First-principles data

| compound | symmetry | case | method | remark | result |
|---|---|---|---|---|---|
| GaInNAs | - | slab cut parallel to the (11-20) plane, thickness ≈ 7 Å, indices referred to the ordered cell, P substituted for the outermost As | PBE | - | calculated electronic band gap 0.19 eV |
| GaInS3 | R3c, no. 161 | - | PBE+D2 | doubtful: it includes the strain energy of another functional's geometry | E_form -0.50 eV atom⁻¹ |
| CdZnO2 | P3m1 | (11-20) surface, 5.2 Å film | PBE | - | E_surf 0.68 J/m2 |
| Cd4MgSSe4 | Imm2, no. 44 | - | PBEsol | - | volume 27.0 A^3/atom |